DFT results

According to DFT-PBE, the (010) surface of Al4As3Sb (Cm) (10.4 Å film) has an electron affinity χ of 4.45 eV. At the optB86b-vdW level, the (110) facet of nantokite (copper monochloride) (9.6-Å-thick slab) shows an electron affinity χ of 4.31 eV. At the HSE06@PBE level, the (11-20) surface of Cs2PtC2 (P-3m1) (5.8 Å film) shows an electron affinity χ of 0.61 eV. According to HSE06@PBE, a freestanding sheet of Hf₂Zr₂Se₃S₅ has an electron affinity χ of 4.79 eV.